CoCuAl2 (Cmme) | LDA | volume: 11.7 Å³/atom
Al1 Ga1 In2 P4 (Amm2) | r2SCAN (remark: without LO-TO splitting) | highest zone-center phonon: 416 cm-1
Ca1 Ra1 Se2 (R-3m) | PBEsol (remark: doubtful: two programs disagree under PBEsol) | hole mass (harmonic mean over directions): 0.394 m_e
Pb3 Se5 Zn2 (R3m), (0001) in-plane biaxial strain of +2% | rVV10 (remark: without LO-TO splitting) | highest zone-center phonon: 225 cm-1
Br2 Cl1 H1 Rb4 (P2/m) | SOGGA (remark: without LO-TO splitting) | highest zone-center phonon: 448 cm-1
Mo2AlC MAX phase (P63/mmc) | r2SCAN | density of states within about 0.2 eV of the Fermi level: 0.457 states/eV per atom
S3 Se3 Ti1 Zr2 (P3m1) | MACE-MPA-0+D3(BJ) (machine-learned potential) | volume: 22.3 Å³/atom
In4 N2 P1 Sb1 (P3m1), (0001) in-plane biaxial strain of -3% | HSEsol (remark: doubtful) | energy relative to the unstrained cell: 16.86 meV/atom
Cd3Zn3S2Se4 (P3m1) | AM05 | formation energy: -0.60 eV/atom
Hf3Ru2Au (P4/mmm) | HSE06 | density of states within about 0.2 eV of the Fermi level: 0.392 states/eV per atom
ScSi2NbO8 (I-4m2) | LDA | hole mass (harmonic mean over directions): 2.360 m_e
Cs1 Nb1 O3 (R3m) | PBEsol | mean electronic relative permittivity: 4.953 | long-wavelength refractive index (mean over directions): 2.226 | birefringence (extraordinary less ordinary index): -0.190